DFT results

PBEsol on HSE06 geometries predicts that In on Si's site next to interstitial C in diamond cubic Si (space group Fd-3m) (charge 0, spin 1/2, about Cs symmetry, nucleus: Si with 1 C at 1.83 Å, 3 Si at 2.33 to 2.48 Å and 1 In at 2.74 Å, 1.83 Å from the atom with the most spin) (remark: sensitive to the k-mesh) has a net spin on the atom (in its Voronoi cell) of 0.018 electrons.